Calculated properties

We ran HSE06 on monoclinic Li$_{3}$TaO$_{4}$ (lithium orthotantalate) (P2/c, no. 13) and found that its lattice thermal conductivity κ$_{a}$ at 300 K (Boltzmann transport, HSE06 hybrid functional) is 2.04 W/m-K, its bb component of the lattice thermal conductivity tensor at 300 K (BTE with HSE06 force constants) is 2.35 W/m-K, its lattice thermal cond. κ$_{latt}$ ∥ c (T = 300 K, HSE06, Boltzmann eq.) is 3.02 W/m-K, its Λ$_{50}$ at 300 K (phonon BTE, HSE06) is 25.1 nm, its isotropic average of κ$_{l}$ at 300 K in the absence of isotopic disorder (HSE06 Boltzmann transport calculation) is 2.50 W/m-K and its fractional four-phonon scattering rate Γ$_{4}$/Γ$_{tot}$ of heat-carrying phonons at 300 K from the HSE06 Boltzmann transport equation (BTE) is 10.4 %.
When RbZnScTe3 (Cmcm) is calculated with r²SCAN+rVV10, the shear modulus of elasticity is 16 GPa and the Young's modulus is 40 GPa.
When orthorhombic ordered TiGe$_{1.5}$Si$_{0.5}$ (C222$_{1}$, no. 20) is calculated with r2SCAN, the shear modulus of elasticity is 99 GPa and the Young's modulus is 237 GPa.
We ran G0W0 from r²SCAN (with r²SCAN's spin-orbit coupling added) on ZnGeAsP (Cc) and found that its calculated direct bandgap E$_{g}$,dir (G0W0 with SOC) is 1.66 eV and its calculated difference between the direct and fundamental band gaps (G0W0+SOC) is 0.02 eV.
When orthorhombic CaGaON (Pca2$_{1}$, no. 29) is calculated with HSE06, the average volume per atom is 14 Å³/atom.
When trigonal AlSiCN (P3m1, no. 156) is calculated with r²SCAN, from the elastic constants, the polycrystalline P-wave velocity V$_{P}$ is 11.49 km s⁻¹, the polycrystalline shear wave velocity v$_{s}$ is 6.99 km s⁻¹ and the elastic Debye temperature is 1050 K.
We ran r2SCAN on tetragonal NaLi$_{2}$Ag$_{2}$ (P4/mmm, no. 123) and found that its incompressibility is 25 GPa.
When triclinic SrY$_{2}$Si$_{3}$O$_{10}$ (P-1, no. 2) is calculated with r²SCAN+rVV10, the ΔE$_{f}$ is -3.5 eV per atom.
We ran r2SCAN on NdHfSbO6 (P312) and found that its ΔE$_{f}$ is -2.9 eV per atom.
When orthorhombic Ba$_{3}$B$_{2}$N$_{4}$ (barium nitridoborate) (P2$_{1}$2$_{1}$2$_{1}$, no. 19) is calculated with MPB, on r²SCAN with the gap of HSE06, the smallest distance between the centers of two waveguides for 450 nm light is 641 nm.
When the (001) surface of Ga8GeO14 (Pmc21) is calculated with r2SCAN (remark: perhaps lowered by a distortion), the E$_{surf}$ is 1.1 J m-2.
When Pb3(AsO4)2 (P21/c) is calculated with HSE06, the calculated electronic band gap is 4.7 eV.
When cubic Y$_{3}$Ni$_{6}$Zn$_{2}$ (Im-3m, no. 229) is calculated with r2SCAN, the incompressibility is 110 GPa.
When Mg2VO3 (P-3m1) is calculated with r²SCAN+U, the frequency of the lowest-lying optical mode is 212 cm-1.
We ran r²SCAN+rVV10 on BaSnSb2 (I4/mcm) and found that its incompressibility is 36 GPa.
We ran r2SCAN on tetragonal Hf$_{3}$Sb (I-4, no. 82) and found that its calculated electronic band gap is 0.0 eV.